- ScAl5N6 in P3m1, No. 156, neutral interstitial nitrogen, 48-atom cell, μi = μi(pure element): r2SCAN+D3(BJ) defect formation energy 3.50 eV
- CoAu2CuSn4 in P3m1, No. 156, neutral antisite copper on the gold sublattice (next to 1 Au, 1 Cu and 6 Sn), 32-atom cell, μi = μi(pure element): rMS-RPBEl (remark: doubtful: it includes the strain energy of another functional's geometry) defect formation energy 0.46 eV
- SrPd3Au2 in P6/mmm, No. 191, neutral antisite strontium on the gold sublattice, 36-atom cell, μi = μi(pure element): HSE06 (remark: doubtful: it includes the strain energy of another functional's geometry) defect formation energy -0.14 eV
- Fe7Pt in Im-3m, No. 229, neutral nitrogen interstitial, in the platinum-rich limit, using a cell of 32 atoms: GAM (remark: doubtful: it includes the strain energy of another functional's geometry) defect formation energy 2.16 eV
- BiAsSe3, neutral selenium-site vacancy (next to 3 Bi) in a sheet, 45-atom cell, μi = μi(pure element): r2SCAN (remark: doubtful: it includes the strain energy of another functional's geometry) defect formation energy 1.16 eV
- Mg4Zn4S7Se in Pm, No. 6, neutral zinc-site vacancy (site 4 of 4), 32-atom cell, μi = μi(pure element): r2SCAN+D4 defect formation energy 4.50 eV
- ScPtGe in Pnma, No. 62, neutral interstitial scandium, 24-atom cell, μi = μi(pure element): SOGGA (remark: doubtful: it includes the strain energy of another functional's geometry) defect formation energy 1.71 eV
- Pb5SSe3Te in Cm, No. 8, neutral antisite lead on the selenium sublattice (site 3 of 3), 30-atom cell, μi = μi(pure element): LDA (remark: doubtful: it includes the strain energy of another functional's geometry) defect formation energy 2.55 eV
- Pt3Pd5 in R-3m, No. 166, neutral platinum-site vacancy, in the platinum-rich limit, using a cell of 32 atoms: HSE06 (remark: doubtful: it includes the strain energy of another functional's geometry) defect formation energy 1.39 eV
- Cs2LaLuS4 in P-3m1, No. 164, neutral lanthanum-site vacancy, 32-atom cell, μi = μi(pure element): MACE-MPA-0 (machine-learned potential) defect formation energy 9.37 eV
- TaNb5As3P3 in Imm2, neutral Nb vacancy (site 2 of 5), 48-atom cell, from the pure elements: PBEsol defect formation energy 4.35 eV
- InGa2Al2P5 in Cm, No. 8, neutral gallium-site vacancy (site 1 of 2), 30-atom cell, μi = μi(pure element): PBEsol+D3(BJ) (remark: doubtful: it includes the strain energy of another functional's geometry) defect formation energy 4.92 eV